Computed values

At the r2SCAN+rVV10 level, an N atom (in C10H31N5Ta; bonded to H, 2 C and Ta; donating an H bond to O) of reacted Ta(NMe2)5 (turned into C10H31N5Ta (with H from the slab, on Ga and O)) on InGaZnO4 (amorphous, 6.9 surface OH per nm²) (coverage 0.86 per nm²) (remark: one small patch, and a learned potential made the glass; the surface is metastable, as it has a lower form; other products may be lower) shows an interatomic distance between bonded N and H atoms of 1.09 angstrom, an interatomic distance between bonded N and C atoms of 1.47 angstrom, an interatomic distance between bonded N and Ta atoms of 2.38 angstrom, a hydrogen-bond distance from the donated H to the O acceptor of 1.45 angstrom and a height above the topmost non-hydrogen atom of the adsorbate-free surface of 1.5 angstrom.

At the DFT (PBEsol) level, a Ta dopant on a B site in zinc-blende BP (charge +2, Ta relaxed off the site) (remark: from a small supercell, whose images affect the defect strongly) shows a distance r(Ta–P) to the 3 nearest P atoms adjacent to Ta or to its site before relaxation of 2.28 angstrom, a k_stretch(Ta–P) for the 3 nearest P neighbouring Ta or its starting site of 18.7 eV/Å², a distance r(Ta–B) to the 3 nearest B atoms adjacent to Ta or to its site before relaxation of 2.53 angstrom, a k_stretch(Ta–B) for the 3 nearest B neighbouring Ta or its starting site of 2.6 eV/Å², a distance r(Ta–P) to the 4th nearest P (counting atoms neighbouring Ta or its site before relaxation) of 2.67 angstrom and a Ta–P stretching force constant for the 4th nearest P among the neighbors of Ta and of its initial site of 3.4 eV/Å².